Computed values

formula & space group & system & theory & lowest q = 0 optical phonon frequency ν_opt (minus sign if imaginary) [cm⁻¹] \\
\hline
intermetallic NiCu2 & I4/mmm & +1.6% biaxial strain in the (001) plane & PET-MAD-S 1.6 (machine-learned potential) & 165.7 \\
β-GaAlO3 & C2/m & +3.6% biaxial strain in the (010) plane & PBE & 113.5 \\